Simulation summary

Calculations on a Ga atom (with a share of the trapped electrons; neighbours O at 1.85, 1.88 and 1.90 Å; nearest metal In at 2.64 Å; 1.59 Å from the defect) at an O vacancy (charge 0; the missing O was bonded to 1 In, 1 Ga and 1 Zn; nearest metals In at 1.4 Å, Ga at 1.6 Å, Zn at 2.3 Å, Zn at 2.8 Å and Zn at 3.0 Å) in amorphous InGaZnO4 with DFT (r2SCAN) (remark: such values missed their lab check; a learned potential made the glass; the sign means little, as η is near 1) yield a NQCC C_Q for Ga-71 of -14.9 MHz and an EFG asymmetry parameter η of 0.93.
With LAK on r²SCAN geometries, we obtain for a Ga atom (neighbours O at 1.87, 1.88, 1.93, 1.98 and 2.02 Å; nearest metal Ga at 2.82 Å; 2.64 Å from the defect) at interstitial H (charge +1; as a hydroxyl; nearest metals Ga at 2.5 Å, Ga at 2.6 Å, Ga at 2.9 Å, Ga at 3.0 Å and Ga at 3.3 Å) in amorphous Ga2O3 (remark: such values missed their lab check; a learned potential made the glass) a NQCC C_Q for Ga-71 of -13.5 MHz and an EFG asymmetry parameter η of 0.10.